Calculated properties

compound, symmetry, case, method, remark, result
Y3IrAl3SnGe, P3, "neutral Ir-on-Al antisite, 27-atom cell", PBEsol, -, DOS near E_F (about ±0.4 eV) 0.371 states/eV per atom
Fe2Co3Pt4, C2/m, "Mn dopant on a Fe site, Mn doping level: 25%", HISS, "doubtful: the cells may be in different spin or electronic states, so their differences needn't come from the stated change", DOS near E_F (about ±0.4 eV) 0.264 states/eV per atom; spin polarization around the Fermi energy -26.43 %; net spin magnetisation per cell 29.26 μB